CsSn2I5 [Cmmm] was studied in r2SCAN+rVV10, where its frequency of the softest optical mode at the Brillouin-zone center equals -39 cm⁻¹ and its highest phonon frequency at Γ with the non-analytical term correction equals 143 cm⁻¹.
Within r2SCAN+U, KMnScF6 [P4/nmm] is found to have a ΔH_f of -3.60 eV/atom.